Compound	System	Theory	Remark	Result
HCOOH* → COOH* + H* on Rh(211) precovered with 5.6 Cl/nm²	surface cell area 1.07 nm²	optB88-vdW//rev-vdW-DF2	the same calculation in rev-vdW-DF2 missed its lab check on clean surfaces' barriers; the layer rearranges into a higher form than its reference, and a lower one may exist; the barrier may be too high, as the path starts above the reactants' lowest state	reverse activation barrier from the separately adsorbed products 0.69 eV
Al(CH₃)₃* → Al(CH₃)₂* + CH₃* over NiAl(110) terminated by Al and Ni, CH₂CHCH₂ precoverage 3.2 nm⁻²	surface cell area 0.94 nm²	r2SCAN+rVV10//rev-vdW-DF2	the same calculation in rev-vdW-DF2 missed its lab check on clean surfaces' barriers; the saddle has no imaginary mode on a rigid slab	reverse activation barrier from the separately adsorbed products 0.54 eV
elementary step CoCl₂(ads) + Si(ads) → CoCl(ads) + SiCl(ads) on Si-terminated CoSi₂(111) at a precoverage of 16.1 Si nm⁻²	surface cell area 1.12 nm²	r2SCAN+rVV10//rev-vdW-DF2	the same calculation in rev-vdW-DF2 missed its lab check on clean surfaces' barriers; the barrier may be too low, as DFT didn't follow the whole path; DFT didn't follow the whole path	reverse activation barrier from the separately adsorbed products 0.50 eV
SiH₂I₂* dissociating into SiHI₂* and H* on Ni/Si-terminated NiSi (111) precovered with 1.9 1-dimethylamino-2-propoxide per square nanometre	1.54 nm² cell, dmap: 1-dimethylamino-2-propoxide	r2SCAN+rVV10//rev-vdW-DF2	the same calculation in rev-vdW-DF2 missed its lab check on clean surfaces' barriers; the layer rearranges into a lower form than its reference; the layer has a lower arrangement that the search missed	reverse activation barrier from the separately adsorbed products 1.44 eV
the reaction SiH3Cl* → SiH3* + Cl* on Co/Si-terminated CoSi(100) precovered with 8.5 Cl per nm²	1.17 nm² cell	optB88-vdW//rev-vdW-DF2	the same calculation in rev-vdW-DF2 missed its lab check on clean surfaces' barriers; the surface itself rearranges; the layer rearranges into a higher form than its reference, and a lower one may exist; the saddle has no imaginary mode on a rigid slab	reverse activation barrier from the separately adsorbed products 2.09 eV
reaction H2* → 2 H* on Ru(10-15) precovered with 1.8 chd per nm²	1.69 nm² cell, chd: 1,3-cyclohexadiene	rev-vdW-DF2	this method missed its lab check on clean surfaces' barriers	reverse activation barrier from the separately adsorbed products 0.74 eV; energy of the transition state relative to the gas-phase reactant -0.54 eV
dissociation of adsorbed H₂ into 2 adsorbed H on Si-terminated tetragonal WSi₂(112) precovered with Cl at 8.0 atoms/nm²	surface cell area 1.24 nm²	r2SCAN+rVV10//rev-vdW-DF2	the same calculation in rev-vdW-DF2 missed its lab check on clean surfaces' barriers; the surface itself rearranges; the layer rearranges into a lower form than its reference; the layer has a lower arrangement that the search missed; may include a further rebuilding of the surface; the products may have a lower form, or attract; the saddle is mainly another motion than the bond's breaking	reverse activation barrier from the separately adsorbed products 0.53 eV
decomposition of surface-bound CH₃CH₂I to surface-bound C₂H₅ and I on Mo(110) with 10.7 coadsorbed CO per nm²	surface cell area 1.12 nm²	RPBE//rev-vdW-DF2	-	reverse activation barrier from the separately adsorbed products 1.07 eV; energy of the transition state relative to the gas-phase reactant 2.73 eV; energy of the transition state less that on the clean surface, both relative to the gas 2.97 eV
surface reaction SiHI₂_ad → SiI₂_ad + H_ad on Si-terminated Mo₃Si(110) in the presence of 14.8 coadsorbed F per nm²	surface cell area 1.35 nm²	r2SCAN+rVV10//rev-vdW-DF2	the same calculation in rev-vdW-DF2 missed its lab check on clean surfaces' barriers; the surface itself rearranges; the layer rearranges into a lower form than its reference; the layer has a lower arrangement that the search missed; the layer rearranges into a higher form than its reference, and a lower one may exist; may include a further rebuilding of the surface	reverse activation barrier from the separately adsorbed products 0.69 eV
the reaction SiH4* → SiH3* + H* on Si-terminated tetragonal MoSi2(112) precovered with 6.5 I per nm²	1.24 nm² cell	optB88-vdW//rev-vdW-DF2	the same calculation in rev-vdW-DF2 missed its lab check on clean surfaces' barriers; the surface itself rearranges; the layer rearranges into a lower form than its reference; the layer has a lower arrangement that the search missed	reverse activation barrier from the separately adsorbed products 0.82 eV
reaction Ta((CH3)3CN)(N(CH3)2)* → Ta(N(CH3)2)* + (CH3)3CN* on Al-terminated Al3Ta(110) precovered with 17.2 Al per nm²	surface cell area 1.4 nm²	optB88-vdW//rev-vdW-DF2	the same calculation in rev-vdW-DF2 missed its lab check on clean surfaces' barriers; the surface itself rearranges; an adsorbed state may be short-lived; the barrier may be too high, as the path starts above the reactants' lowest state; the saddle has no imaginary mode on a rigid slab; a lower path, on which other bonds change too, may exist	reverse activation barrier from the separately adsorbed products 1.10 eV
the reaction SiCl* → Cl* + Si* on Ni-terminated δ-Ni2Si(100) (axes b < a < c) precovered with 15.3 Si per nm²	1.05 nm² cell	r2SCAN+rVV10//rev-vdW-DF2	the same calculation in rev-vdW-DF2 missed its lab check on clean surfaces' barriers; the barrier may be too high, as the path starts above the reactants' lowest state	reverse activation barrier from the separately adsorbed products 1.20 eV